Formula, Space group, Case, Method, Average DOS within approximately ±0.4 eV of the Fermi level [states/eV per atom]
Ga4AsBi3, P-43m, "Bi(As)^{×}, 32 atoms per supercell", r²SCAN, 0.056
SrW4O12, Im-3m, "O(i)^{×}, 34 atoms per supercell", OFR2, 0.370